Computed values

polar orthorhombic hafnium(IV) oxide (space group Pca21), (H_{i}–N_{O}) defect complex, charge 0, at a 3-fold site of O, C1 symmetry, local vibrational mode: the 3rd highest of 3, a bend or wag of H across its bond to N | r2SCAN meta-GGA (remark: may lie within the host's longitudinal optical band) | fraction of the mode's kinetic energy localized on the defect's H atom 0.82 | fraction of the mode's kinetic energy localized on the defect's N atom 0.08
α-quartz silicon(IV) oxide (space group P3221), (H_{i}–C_{Si}) defect complex, charge +1, C1 symmetry, local vibrational mode: the 4th highest of 6, mostly of atoms other than the defect's H and C | r2SCAN meta-GGA (remark: may lie within the host's longitudinal optical band) | normalized kinetic energy distribution (KED) weight in the mode for a neighboring O atom 1.29 Å away from the defect's C 0.30 | normalized kinetic energy distribution (KED) weight in the mode for a neighboring O atom 1.28 Å away from the defect's C 0.29 | normalized kinetic energy distribution (KED) weight in the mode for a neighboring O atom 1.27 Å away from the defect's C 0.28
4H-carborundum, (H_{i}–C_{i}) defect complex, 4H polytype, charge -1, C1 symmetry, local vibrational mode: the 7th highest of 7 found about its light atoms, in a phonon gap | r2SCAN meta-GGA (remark: further local modes may be missing) | fractional contribution to the mode kinetic energy from a C atom in the neighbourhood of the defect 0.28 | squared amplitude of the mode's normalized mass-weighted eigenvector on one C atom 1.46 Å from the defect's C 0.15 | fraction of the mode's kinetic energy localized on the defect's C atom 0.12 | kinetic energy distribution (KED) fraction for one silicon atom 1.84 Å from the defect's carbon 0.12 | fractional contribution to the mode kinetic energy from a Si atom in the neighbourhood of the defect 0.07
GaN (gallium mononitride), (Zn_{Ga}–B_{Ga}) defect complex, charge -1, C1 symmetry, local vibrational mode: the 4th highest of 8, mostly of atoms other than the defect's B, in a phonon gap | r2SCAN meta-GGA | normalized kinetic energy distribution (KED) weight in the mode for a neighboring N atom 1.60 Å away from the defect's B 0.23 | normalized kinetic energy distribution (KED) weight in the mode for a neighboring N atom 1.68 Å away from the defect's B 0.18 | normalized kinetic energy distribution (KED) weight in the mode for a neighboring N atom 1.67 Å away from the defect's B 0.14 | fraction of the mode's kinetic energy on a nearby N atom (larger contribution of 2 such atoms) 0.09 | normalized kinetic energy distribution (KED) weight in the mode for a neighboring N atom 1.70 Å away from the defect's B 0.08 | fraction of the mode's kinetic energy on a nearby N atom (smaller contribution of 2 such atoms) 0.04
β-trisilicon tetranitride, (H_{i}–Ti_{Si}) defect complex, charge 0, Cs symmetry, local vibrational mode: the 2nd highest of 3, a bend or wag of H across its bond to N | r2SCAN meta-GGA (remark: may lie within the host's longitudinal optical band) | fraction of the mode's kinetic energy localized on the defect's H atom 0.68 | normalized kinetic energy distribution (KED) weight in the mode for a neighboring N atom 1.03 Å away from the defect's H 0.14 | fractional contribution to the mode kinetic energy from a Si atom in the neighbourhood of the defect 0.02 | angle of the mode eigenvector to the crystallographic c axis at the defect's hydrogen atom 1 °